Computed values

Q: What does r2SCAN give for the recoil ejection of HfF5 from the surface of rearranged form of amorphous HfO2 with F, then modified (O replaced by 2 F: 5.0 per nm²) (HfF₅ kicked as a unit along the outward surface normal, shared ligands included, bound by 2 Hf-F and 4 F-Hf bonds, Hf 1.82 Å below the topmost atom, 1.19 nm² supercell, T = 0 K) (remark: not checked against measurements; a learned potential made the glass)?
A: The energy cost of removing a neutral HfF₅ group with both fragment and surface held rigid is 14.46 eV.

Q: What does PBEsol on r²SCAN geometries give for the recoil ejection of SiO from the surface of H-terminated Si₀.₅Ge₀.₅(100)-(2×1), one H per dimer atom, with added O at 0.8 nm⁻² (outward-normal kick to the whole SiO group incl. shared ligands, 3 Si-Ge and 1 O-Si bonds to the surface, Si 2.83 Å below the highest atom, 1.22 nm² cell, 0 K) (remark: not checked against measurements)?
A: The energy cost of removing a neutral SiO group with both fragment and surface held rigid is 7.10 eV.

Q: What does r²SCAN+rVV10 on r²SCAN geometries give for the recoil ejection of F from the surface of Si(111), with one H on each top Si atom, then modified (added HF: 3.5 per nm²) (kick along the outward normal to the F atom, which has 1 F-Si bond to the surface and lies 0.28 Å below the highest atom, 1.15 nm² cell at 0 K) (remark: the same calculation in r2SCAN missed its lab check on differences between elements' cohesive energies)?
A: The energy cost of removing a neutral fluorine atom with all atomic positions fixed is 6.80 eV.

Q: What does r²SCAN+rVV10 on r²SCAN geometries give for the recoil ejection of F from the surface of aluminum (110) (clean starting surface, added fluorine coverage 26.7 nm⁻²) (T = 0 K, cell area A = 0.90 nm², outward recoil ⊥ surface, outermost F bound to 2 substrate Al atoms) (remark: the same calculation in r2SCAN missed its lab check on differences between elements' cohesive energies)?
A: The energy cost of removing a neutral fluorine atom with all atomic positions fixed is 7.96 eV.